Computed values

According to LAK on r²SCAN geometries, a Zn atom (neighbours O at 1.82, 1.91 and 1.98 Å; nearest metal Ga at 2.78 Å; 2.32 Å from the defect) at an O vacancy (charge +2; the missing O was bonded to 1 In, 1 Ga and 1 Zn; nearest metals Ga at 2.2 Å, In at 2.3 Å, Zn at 2.3 Å, Zn at 2.7 Å and Zn at 3.2 Å) in InGaZnO4 quenched into the amorphous state at 3 K ps⁻¹ (remark: such values missed their lab check; a learned potential made the glass) has a ⁶⁷Zn quadrupolar coupling constant C_Q of 51.1 MHz and a ηQ of 0.61.